First-principles data

tetragonal LuPO₄ (100) deposited on tetragonal YPO₄ (100) / r2SCAN+rVV10 / work of interfacial separation: 1.98 J/m^2 / shortest nearest-neighbor distance across the interface: 2.23 Å / interfacial dipole: 0.295 eV
Lu₂HfTi₃Ga₃N₃ (space group #8), (010)-oriented surface / r2SCAN / surface energy per unit area: 1.92 J/m^2
F-43m AlP(110) on P21/c Ba2TiO4(10-1) / r2SCAN+rVV10 with HSE06 band edges / band offset VBM(AlP) − VBM(Ba₂TiO₄): 1.91 eV / band offset CBM(AlP) − CBM(Ba₂TiO₄): -1.59 eV
Be on amorphous HfSiO4 / r2SCAN with HSE06 band edges (remark: a learned potential made the glass; doubtful) / Schottky barrier to the valence band: 4.86 eV
scandium gallium oxide (Sc₃GaO) (space group #221) / r2SCAN / D_calc: 4.49 g/cc / energy above the lowest-energy combination of other phases: -27 meV atom⁻¹ / cohesive energy Ec: 5.19 eV per atom / density of states at the Fermi energy: 0.58 per eV per atom
trigonal MgBr₂ (0001)/tetragonal TeO₂ (110) interface / r2SCAN+rVV10 with HSE06 band edges / band offset VBM(MgBr₂) − VBM(TeO₂): -1.81 eV / band offset CBM(MgBr₂) − CBM(TeO₂): -0.475 eV
Ta₃W₂SiB₂ (space group #108), (102)-oriented surface / r2SCAN / surface energy per unit area: 3.24 J/m^2
Mg/CdTe (001) interface / r2SCAN / interfacial energy: -0.727 J/m^2
hexagonal PtSb (10-10) deposited on B1 NaH (100) / r2SCAN+rVV10 / shortest nearest-neighbor distance across the interface: 3.13 Å / interfacial dipole: 0.584 eV
magnesium mercury telluride (MgHgTe₂) (space group #122) / r2SCAN+rVV10 / mean atomic volume: 34.0 Å³ per atom
Fm-3m PbS(100) on Pnma MoO3(100) / r2SCAN+rVV10 with HSE06 band edges / band offset VBM(PbS) − VBM(MoO₃): 3.08 eV / band offset CBM(PbS) − CBM(MoO₃): 0.322 eV
I41/amd TiO2(112) on R-3m SrCN2(01-12) / r2SCAN+rVV10 / work of interfacial separation: 0.730 J/m^2 / shortest nearest-neighbor distance across the interface: 2.03 Å / interfacial dipole: 2.35 eV
Cr(110) on WC-ended W2C(110) (ζ-Fe2N structure) / r2SCAN+rVV10 / work of separation (WoS): 4.35 J/m^2 / adhesion work (no more than twice the surface energy of the metal): 4.35 J/m^2 / interfacial distance: 1.47 Å
tetragonal Ba₂Nb₅O₉ (001) deposited on rhombohedral Cs₂O (0001) / r2SCAN+rVV10 (remark: this method failed a lab check: work of separation) / work of interfacial separation: 0.452 J/m^2
GaAsSb (Sb content 43.75%)/InAlP (In content 56.25%) heterojunction, strained to InP (001) / HSE06 with spin–orbit coupling / band offset CBM(In₀.₅₆₂₅Al₀.₄₃₇₅P) − CBM(GaAs₀.₅₆₂₅Sb₀.₄₃₇₅): 0.264 eV / band offset VBM(GaAs₀.₅₆₂₅Sb₀.₄₃₇₅) − VBM(In₀.₅₆₂₅Al₀.₄₃₇₅P): 0.884 eV / theoretical band gap of GaAs₀.₅₆₂₅Sb₀.₄₃₇₅: 0.690 eV / theoretical band gap of In₀.₅₆₂₅Al₀.₄₃₇₅P: 1.84 eV
orthorhombic Nb₂B₃ (010) deposited on trigonal MgCl₂ (0001) / r2SCAN+rVV10 (remark: this method failed a lab check: work of separation) / work of interfacial separation: 0.306 J/m^2